Within optB88-vdW, a Pd_Pt center in Pt₂CuIn₄ (#166) (1 in 8) is found to have a density of states within about 0.4 eV of the Fermi level of 0.439 states/eV per atom. Within optB88-vdW, La6Sc3Pd2Ir10Sb9 (C2) (middle pair) is found to have a density of states within about 0.4 eV of the Fermi level of 0.670 states/eV per atom. A v_Te (q = 0) center (next to 3 Cr and 1 In) in InCr₃VTe₈ (#160) (26-atom cell) was studied in r2SCAN meta-GGA, where its density of states within about 0.4 eV of the Fermi level equals 0.378 states/eV per atom, its spin polarisation near the Fermi level equals 70.51 %, its net spin moment of the cell equals 20.07 μB and its largest spin moment on one atom equals 3.405 μB. ZrIr2 (I41/amd) was studied in r2SCAN+SOC, where its density of states within about 0.4 eV of the Fermi level equals 0.609 states/eV per atom. Within HSE06 hybrid DFT, a V_Sr (q = 0) center in SrZn₄Ge₃ (#123) (32-atom cell) is found to have a density of states within about 0.4 eV of the Fermi level of 0.211 states/eV per atom. Y₂Pt₃PdGe₄ (#115) was studied in HSE06 hybrid DFT, where its density of states within about 0.4 eV of the Fermi level equals 0.391 states/eV per atom. Within r2SCAN meta-GGA, SrNi2Si (Pmmn) is found to have a density of states within about 0.4 eV of the Fermi level of 0.446 states/eV per atom. Within AM05, Au substituting for Mo in beta-MoB (Cmcm) (12.5% Au) is found to have a density of states within about 0.4 eV of the Fermi level of 0.440 states/eV per atom. V₂Pt₉Au (#123) was studied in DFT-LDA, where its density of states within about 0.4 eV of the Fermi level equals 1.085 states/eV per atom, its spin polarisation near the Fermi level equals 18.60 % and its largest spin moment on one atom equals 0.465 μB. Within DFT (PBEsol), a Fe_Mo center in TaMoN (#129) (1 in 8) is found to have a density of states within about 0.4 eV of the Fermi level of 0.375 states/eV per atom, a spin polarisation near the Fermi level of 7.38 %, a net spin moment of the cell of 0.481 μB and a largest spin moment on one atom of 0.532 μB. Within r2SCAN meta-GGA, a Se_As center in ordered ScP₀.₅As₀.₅ (#123) (1 in 8) is found to have a density of states within about 0.4 eV of the Fermi level of 0.138 states/eV per atom. A Bi_Sc (q = 0) center (site 2 of 3) in Sc₅BiTe₄ (#71) (30-atom cell) was studied in r2SCAN+SOC, where its density of states within about 0.4 eV of the Fermi level equals 0.675 states/eV per atom. A Zr_Hf (q = 0) center in Sc₄Hf₃ZrN₈ (#166) (32-atom cell) was studied in SG4, where its density of states within about 0.4 eV of the Fermi level equals 0.229 states/eV per atom. Within rVV10, a neutral Ag-on-Al antisite in Ag5Al (P4/mmm) (24-atom cell) is found to have a density of states within about 0.4 eV of the Fermi level of 0.299 states/eV per atom. Y₄CNSe₂ (#10) was studied in HSEsol, where its density of states within about 0.4 eV of the Fermi level equals 0.212 states/eV per atom. Within DFT (PBEsol), a V_Ba (q = 0) center in Ba₃Co₄Ge₄ (#217) (33-atom cell) is found to have a density of states within about 0.4 eV of the Fermi level of 0.853 states/eV per atom. Within r2SCAN meta-GGA, MnRuFeAl (#160) is found to have a density of states within about 0.4 eV of the Fermi level of 0.791 states/eV per atom, a spin polarisation near the Fermi level of -21.64 % and a largest spin moment on one atom of 3.581 μB. Within DFT (PBEsol), a Rb_Ba center in BaTeSe₂ (#99) (1 in 8) is found to have a density of states within about 0.4 eV of the Fermi level of 0.269 states/eV per atom. MgRh₃B (#5) was studied in HSEsol, where its density of states within about 0.4 eV of the Fermi level equals 0.490 states/eV per atom. La₅Ag₂Sn (#140) was studied in r2SCAN meta-GGA, where its density of states within about 0.4 eV of the Fermi level equals 1.193 states/eV per atom. Within OFR2, a V_Si (q = 0) center (site 7 of 8) in GeSi₄C₂ (#8) (42-atom cell) is found to have a density of states within about 0.4 eV of the Fermi level of 0.166 states/eV per atom. Zr₂PtPdAl₂ (#187) was studied in r2SCAN meta-GGA, where its density of states within about 0.4 eV of the Fermi level equals 0.606 states/eV per atom. CaCuPtGe₂ (#119) was studied in DFT (PBEsol), where its density of states within about 0.4 eV of the Fermi level equals 0.443 states/eV per atom. Within HISS, an Al_Zn (q = 0) center in WZnAl₂ (#119) (36-atom cell) is found to have a density of states within about 0.4 eV of the Fermi level of 0.076 states/eV per atom.